First-principles data

Ca₂Zn₄Ga₃Si [P4̄m2], neutral missing Zn atom (VZn) (site 3 of 3), pure-element reservoirs, 30-atom supercell; PET-OMat-S (machine-learned potential); formation energy: 0.3 eV
ScCoCuIn [F4̄3m], neutral Cu-on-Sc antisite defect (CuSc), pure-element reservoirs, 32-atom supercell; BEEF-vdW (remark: doubtful: it includes the strain energy of another functional's geometry); formation energy: 1.3 eV